Simulation summary

Task: estimate the DFT-PBEsol result for a film with its surfaces parallel to the (001) planes of PtPd₃Ag₂ (thickness: approx. 8 Å, indexing: ordered cell, substitution: Cd for outermost Ag).
Answer: computed electronic band gap 0.00 eV

Q: What does DFT-HSE06 give for a (010)-oriented monoclinic LuWO₄ surface (P2/c, no. 13) (film thickness 5.5 Å)?
A: The computed electronic band gap is 0.00 eV.

Task: estimate the OFR2 result for a (101)-oriented tetragonal Mg₅LaAg₄ surface (P4/mmm, no. 123) (film thickness 9.7 Å).
Answer: computed electronic band gap 0.00 eV

Task: estimate the B1WC result for cubic Be₃ZnTe₄ (P-43m, no. 215).
Answer: computed electronic band gap 2.69 eV

Q: What does DFT-r2SCAN give for a (001)-oriented tetragonal HfGaAl surface (P4/nmm, no. 129) (film thickness 20.9 Å)?
A: The computed electronic band gap is 0.00 eV.

Q: What does DFT-r2SCAN give for a (11-20)-oriented hexagonal LaRu surface (P6₃/mmc, no. 194) (film thickness 4.9 Å)?
A: The computed electronic band gap is 0.00 eV.

Q: What does DFT-PBEsol give for a (110)-oriented cubic MgTaIrZn surface (F-43m, no. 216) (film thickness 8.9 Å)?
A: The computed electronic band gap is 0.00 eV.

Task: estimate the DFT-HSE06 result for the (100) surface of InGa2As2Sb (I-4m2) (6.3 Å film).
Answer: computed electronic band gap 0.57 eV

Task: estimate the DFT-HSE06 result for YIrGe (Pnma).
Answer: computed electronic band gap 0.00 eV

Q: What does HISS+SOC give for the (001) surface of Pb2PdCl6 (P21/c) (8.1 Å film)?
A: The computed electronic band gap is 3.82 eV.

Q: What does PBEsol+DMFT give for hexagonal Mo₂As₃ (P-6m2, no. 187)?
A: The computed electronic band gap is 0.00 eV.

Task: estimate the HISS+SOC result for a (010)-oriented orthorhombic ordered CdS₀.₅Te₀.₅ surface (Pmc2₁, no. 26) (film thickness 15.0 Å).
Answer: computed electronic band gap 1.76 eV